{"compound": "NaAu3ZrTe4", "space_group": "Imm2", "method": "DFT-r2SCAN", "energy relative to the P-43m order [meV/atom]": 62.41}
{"compound": "ScB3N4", "space_group": "Amm2", "system": "ordered Imm2 structure", "method": "DFT-r2SCAN", "remark": "doubtful: a label or description may not fit the structure that was computed", "energy relative to the P-43m order [meV/atom]": -236.8}